DFT results

| compound | space group | method | result |
|---|---|---|---|
| NiPtRh2O6 | No. 146 | r²SCAN+U | bulk modulus 230 GPa |
| Ge2Te3 | No. 148 | r²SCAN+rVV10 | lattice thermal conductivity along a at 300 K by the Boltzmann equation in r2SCAN 0.93 W/(m K); lattice thermal conductivity along b at 300 K by the Boltzmann equation in r2SCAN 0.93 W/(m K); lattice thermal conductivity along c at 300 K by the Boltzmann equation in r2SCAN 0.50 W/(m K); free path beyond which half of the heat is carried at 300 K by the Boltzmann equation in r2SCAN 59.6 nm; mean lattice thermal conductivity with one isotope of each element at 300 K by the Boltzmann equation in r2SCAN 0.79 W/(m K); share of the heat-carrying phonons' scattering that is by four-phonon collisions at 300 K by the Boltzmann equation in r2SCAN 7.0 % |